Calculated properties

[r2SCAN] Pd4BaP2 in P42/mnm: calculated energy gap = 0.00 eV
[r2SCAN] GaY2Si2 in P4/mbm: stiffness coefficient c11 = 96.0 GPa, stiffness coefficient c12 = 59.9 GPa, stiffness coefficient c13 = 61.2 GPa, stiffness coefficient c33 = 169 GPa, stiffness coefficient c44 = 76.3 GPa, stiffness coefficient c66 = 55.7 GPa
[r²SCAN+rVV10] ordered Cd0.25Zn0.75Te in P-43m: electron density-of-states effective mass = 0.11 m_0, CB effective density of states at room temperature = 9.7e+17 cm⁻³, energy of the next conduction band above the lowest one = 0.83 eV, hole effective mass m_h* = 0.54 m_0, DOS effective mass m*_DOS (holes) = 1.7 m_0, effective valence band density of states (300 K) = 5.5e+19 cm⁻³
[r2SCAN] Ca3Ru in Pnma: hyperbolic window width = 0.00 eV, mean ε2 over 800–2500 nm (interband only, no Drude term) = 31
[r²SCAN+rVV10] Pu2LaK3S6 in C2/m: m* of holes at 2° from the a-axis = 4.2 m_0, effective hole mass parallel to b = 12 m_0, effective mass of holes at 2° to the ab-plane normal = 46 m_0
[r²SCAN+rVV10] GdTl3I6 in C2: cell volume per atom = 44.5 Å^3/atom
[r²SCAN+rVV10] AuSb4Te7 in P-3m1: total DOS at the Fermi energy calculated with SOC = 0.30 per eV per atom
[r²SCAN+rVV10] Ag3Te2Cl2 in C2/m: L* (CIELAB colour) = 51, a* value = 4, CIE b* = -7, C* (CIELAB color) = 8